Calculated properties

Task: estimate the r2SCAN0 result for Zr4S5Se3 (Pm).
Answer: calculated band gap E<sub>g</sub> 2.16 eV

Task: estimate the r2SCAN meta-GGA result for Sr<sub>2</sub>Ta<sub>2</sub>O<sub>7</sub> (Cmcm) (under 20 GPa) (remark: without LO-TO splitting).
Answer: highest phonon wavenumber at q = 0 (without LO–TO splitting) 986 cm⁻¹

Q: What does r2SCAN meta-GGA give for Ba<sub>3</sub>In<sub>4</sub>O<sub>9</sub> (R-3) (remark: doubtful)?
A: The harmonic mean of the directional hole effective masses is 1.318 m_e.

Q: What does r2SCAN meta-GGA give for LaAuZn<sub>2</sub> (R3m)?
A: The 300 K lattice-scattering resistivity in the basal plane is 65.50 μΩ cm, the c-axis electron-phonon resistivity at room temperature is 261.7 μΩ cm, the EPC constant λ is 1.730 and the conduction-electron mean free path at room temperature is 1.926 nm.